DFT results

crystal; space group; functional; mean atomic volume [Å³/atom]
HfTiO4; Pc; PBEsol; 11